Computed values

[r2SCAN on r2SCAN+rVV10 geometries] slab model of the orthorhombic Pca21 Hf0.5Zr0.5O2 (001) surface (free-standing, 6 cation layers), polar axis c, Hf and Zr in alternate planes, 1×2 cell, with 2 × (OH⁻ added on the positive face and H⁺ added on the negative face), doped with 1 Ge for Hf per 53 Å² cell, dopants in the middle layers (remark: not checked against measurements): Ge dissolution energy from rutile-phase GeO2, with monoclinic HfO2 as by-product = 0.723 eV per Ge